Calculated properties

optB88-vdW predicts that intermetallic W<sub>3</sub>Mo<sub>2</sub>Ru (P4/mmm) has a heat of formation of 0.1 eV per atom.
HSE06+D3(BJ) gives S<sub>5</sub>SeTi<sub>2</sub>Zr (P3m1) a heat of formation of -1.6 eV per atom.
SCAN gives the thallium indium palladium fluoride TlInPd<sub>2</sub>F<sub>6</sub> (Fm-3m) (remark: doubtful: it includes the strain energy of another functional's geometry) a heat of formation of -1.6 eV per atom.
r2SCAN meta-GGA predicts that YHfCu4 (P4/mmm) has a heat of formation of -0.1 eV per atom.
r2SCAN meta-GGA gives intermetallic Ti<sub>5</sub>Ir (P4/mmm) a heat of formation of -0.3 eV per atom.
DFT-LDA predicts that Hg<sub>2</sub>LiO<sub>2</sub>Se<sub>2</sub>Tl (C2) (remark: doubtful: it includes the strain energy of another functional's geometry) has a heat of formation of -0.6 eV per atom.
vdW-DF-cx predicts that the rubidium calcium zinc fluoride Rb<sub>2</sub>CaZnF<sub>6</sub> (Fm-3m) (remark: doubtful: it includes the strain energy of another functional's geometry) has a heat of formation of -3.2 eV per atom.
RPA@r2SCAN predicts that intermetallic NbCdGa<sub>2</sub> (P4/mmm) has a heat of formation of -0.1 eV per atom.
DFT-LDA gives Hg2Zn3CdSe6 (P1) (remark: doubtful: it includes the strain energy of another functional's geometry) a heat of formation of -0.5 eV per atom.
revTPSS gives the cesium rhodium selenide CsRhSe<sub>2</sub> (R-3m) a heat of formation of -0.7 eV per atom.
PBEsol+D3 gives Mg2Si2P3As (C2) (remark: doubtful: it includes the strain energy of another functional's geometry) a heat of formation of -0.4 eV per atom.
DFT (PBEsol) predicts that AsCl<sub>5</sub>Rb<sub>2</sub> (I4mm) has a heat of formation of -1.4 eV per atom.
HSE06 hybrid DFT predicts that intermetallic SrLa<sub>2</sub>Cu (P4mm) (remark: doubtful: it includes the strain energy of another functional's geometry) has a heat of formation of 0.0 eV per atom.
DFT (PBEsol) gives Mg<sub>4</sub>SeTe<sub>3</sub> (Cmmm) a heat of formation of -0.9 eV per atom.
DFT (PBEsol) gives intermetallic Pt<sub>4</sub>AgTi<sub>3</sub>Cu<sub>2</sub> (Pmmm) a heat of formation of -0.6 eV per atom.
r2SCAN+D3(BJ) predicts that KZrPO5 (C2/c) (remark: doubtful: it includes the strain energy of another functional's geometry) has a heat of formation of -3.0 eV per atom.